Hf0.5Zr0.5O2 in the tetragonal P42/nmc structure with Sr replacing 6.25% of the cations, charge-balanced by vacancies on 3.12% of the O sites (on a (001) polar-phase template at +2% epitaxial strain, in its own energetically favored orientation, one Hf15Zr15Sr2O62 quasirandom configuration) was studied in r2SCAN+rVV10 (remark: the tetragonal cell is distorted, and is tetragonal only on average), where its calculated density equals 7.734 g/cm^3 and its effective polar-mode frequency equals 245 cm^-1. polar orthorhombic (Pca21) ZrO2 with Sc on 12.5% of the cation sites and compensating vacancies on 3.12% of the O sites ((001) film at -2% biaxial strain, one quasi-random Zr28Sc4O62 cell) was studied in r2SCAN+rVV10 (remark: the polar phase is strongly distorted), where its calculated density equals 5.888 g/cm^3 and its effective polar-mode frequency equals 245 cm^-1. Randomly distributed substitutional Zr on Ta sites in Ta (space group Im-3m, no. 229) (concentration of 3.0 per 100 host sites) was studied in PBEsol, where its theoretical density equals 16.8 g/cm^3 and its volume dilatation referred to a perfect lattice of as many sites (uncertain by no less than 0.5 percentage points) equals 0.6 %. Within PBEsol, randomly located silicon vacancy defects (V_Si) in Co2Si (space group Pnma, no. 62) (19% of Si sites or 6.2 defects per 100 total sites, initial magnetic moments parallel) (remark: not fully relaxed) is found to have a theoretical density of 7.86 g/cm^3 and a volume dilatation referred to a perfect lattice of as many sites (uncertain by no less than 0.5 percentage points) of -3.1 %. solid Mo(C9H14N2)(CO)5 (C9H14N2 has SMILES C=CCN1[C-]=[N+](CC=C)CC1) (molecular solid, space group: P21/c, formula units per primitive cell: 4, packing: hypothetical, from the W analog) was studied in rev-vdW-DF2, where its crystal density equals 1.638 g/cm^3, its lattice parameter (unique axis) equals 10.651 angstrom and its lowest zone-centre optical phonon wavenumber equals 27 cm^-1. HfO2 (polar orthorhombic, Pca2_1) with Ca on 3.12% of cation sites and O-site vacancies of which 1.56% of O sites are compensating and 3.12% uncompensated (fully relaxed, single Hf31CaO61 SQS) was studied in r2SCAN+rVV10, where its calculated density equals 10.257 g/cm^3 and its effective polar-mode frequency equals 311 cm^-1. ZrO2 in the tetragonal P42/nmc structure with Nd replacing 6.25% of the cations, charge-balanced by vacancies on 1.56% of the O sites (on a (111) polar-phase template at -2% epitaxial strain, in its own energetically favored orientation, one Zr30Nd2O63 quasirandom configuration) was studied in r2SCAN+rVV10 (remark: the tetragonal cell is distorted, and is tetragonal only on average), where its calculated density equals 6.203 g/cm^3 and its effective polar-mode frequency equals 206 cm^-1.